[PET-OMat-S (machine-learned potential)] TaMo in Fd-3m: G_VRH = 63.24 GPa, isotropic Young's modulus in the Voigt–Reuss–Hill (VRH) scheme = 173.3 GPa, C11 = 316.1 GPa, C12 = 175.4 GPa, C44 = 58.90 GPa, Poisson's ratio (Hill) = 0.370
[SOGGA11] Lu6TeO12 in R-3 (remark: doubtful: it includes the strain energy of another functional's geometry): ΔEf = -2.66 eV/atom
[CAM-B3LYP] BaLaNO in Pca2_1: calculated direct band gap = 4.955 eV
[DFT (r2SCAN)] BaCa4Bi2O2 in Pmm2: orientationally averaged effective hole mass (harmonic average) = 0.222 m0, G_VRH = 25.10 GPa, isotropic Young's modulus in the Voigt–Reuss–Hill (VRH) scheme = 64.48 GPa, Poisson's ratio (Hill) = 0.284, polycrystalline longitudinal sound velocity = 4.000 km s⁻¹
[DFT (LDA)] CdZrSi2O7 in C2, uniaxial strain ∥ [100]: -4.5%, transverse dimensions constant: calculated bandgap energy = 3.80 eV
[HLE17] C7H3ClN2O2 in P-1: calculated direct band gap = 2.704 eV
[PET-MAD-S 1.6 (machine-learned potential)] CaK2I4 in C2/m: bulk modulus B0 = 12 GPa
[SCAN] Mn2W7 in P-3m1: N(E) within ~0.2 eV of EF = 0.774 states/eV per atom, spin polarization around the Fermi energy = 48.65 %, highest spin moment of any atom = 2.909 μ_B
[PBEsol+U] CrHfF6 in I4/mmm, ferromagnetic (101) planes stacked antiferromagnetically: magnetic moment per atom = 0.00 Bohr magnetons per atom
[DFT (PBEsol)] CaCoSb2 in P4/nmm, under an applied pressure of 8 GPa: unit-cell edge length a = 4.156 Å, unit-cell edge length c = 9.233 Å, density = 7.133 g/cm³, average nearest-neighbor distance ⟨dNN⟩ = 2.736 Å, distance from antimony to the closest atom in its first coordination shell = 2.475 Å, longest Sb–X distance (X = first-shell neighbor) = 3.156 Å
[DFT (PBEsol)] La2Cu2O5 in Pbam: N(E) within ~0.4 eV of EF = 0.248 states/eV per atom
[DFT (r2SCAN)] TiMoN in I41md, -1% uniaxial strain along [110]: unit-cell edge length a = 4.220 Å, unit-cell edge length c = 8.072 Å, density = 7.292 g/cm³, average nearest-neighbor distance ⟨dNN⟩ = 2.070 Å, distance from titanium to the closest atom in its first coordination shell = 2.061 Å, longest Ti–X distance (X = first-shell neighbor) = 2.111 Å
[AM05] NaAuO2 in Cmcm, +1% uniaxial strain along [010]: orientationally averaged effective hole mass (harmonic average) = 2.089 m0, elastic strain energy = 0.540 meV per atom, tension-positive uniaxial stress = 0.970 GPa
[revTPSS] Ni2Pd4Cu3Sn3 in P3m1: calculated bandgap energy = 0.00 eV
[DFT (PBEsol)] Cd4Zn4Se7Te in P3m1, +2.25% shear deformation between [11-20] and [0001]: elastic strain energy = 0.608 meV per atom, shear stress τ = 0.337 GPa
[PET-OMAD-S (machine-learned potential)] Si7C3 in Cm (remark: without LO-TO splitting): top zone-centre optical mode = 848 cm⁻¹